DFT results

crystal; symmetry; case; method; remark; ¹⁷O NQCC [MHz]; site spin magnetisation (Voronoi-cell integration) [electrons]
monoclinic HfO2; P21/c, No. 14; Ta–Y complex (Ta_Hf–Y_Hf), charge +1, spin 1/2, about C1 symmetry, nucleus: O with 3 Hf at 2.03 to 2.15 Å, 2.76 Å from the atom with the most spin; r²SCAN on HSE06 geometries; -; -1.37; 0.076
theta-Al2O3; -; H–H complex (H_i–H_i), charge -1, spin 1/2, about C1 symmetry, nucleus: O with 3 Al at 1.76 to 1.83 Å, 2.53 Å from the atom with the most spin; r²SCAN on HSE06 geometries; this charge is never the stable one; 3.48; 0.039
β-Ga2O3; C2/m; Ca on Ga's site next to Ti on Ga's site, charge +1, spin 1/2, on the Ga site with 6 O at a mean 2.00 Å and the Ga site with 6 O at a mean 2.00 Å, about C1 symmetry, nucleus: O with 2 Ga at 1.91 to 2.07 Å and 1 Ca at 2.30 Å, with the most spin; r²SCAN on HSE06 geometries; -; -11.3; 0.710
baddeleyite (ZrO2); -; Hf–Nb complex (Hf_Zr–Nb_Zr), charge -1, spin 1, about C1 symmetry, nucleus: O with 2 Zr at 2.14 to 2.23 Å, 1 Hf at 2.19 Å and 1 Nb at 2.23 Å, 2.23 Å from the atom with the most spin; r²SCAN on HSE06 geometries; -; -0.79; 0.060
zircon-type HfSiO4; -; B–vacancy complex (B_Si–V_O), charge +2, spin 1/2, about Cs symmetry, nucleus: O with 1 B at 1.34 Å and 2 Hf at 2.19 to 2.31 Å, 2.39 Å from the atom with the most spin, mean of 2 alike; r²SCAN on HSE06 geometries; -; -2.72; 0.085